{"compound": "amorphous InGaZnO4 generated with a cooling rate of 270 K/ps", "system": "Zn atom (bonded to 4 O; 3.99 Å from the defect) at an O vacancy holding two H (charge 0; as two H on metals; the missing O was bonded to 1 In, 1 Ga and 2 Zn; nearest metals Ga at 1.9 Å, Zn at 2.1 Å, Zn at 3.1 Å, In at 3.3 Å and In at 3.4 Å)", "method": "LAK on r²SCAN geometries", "remark": "such values missed their lab check; a learned potential made the glass; includes a lasting rearrangement of the glass", "nuclear quadrupole coupling constant C_Q of ⁶⁷Zn [MHz]": -15.4}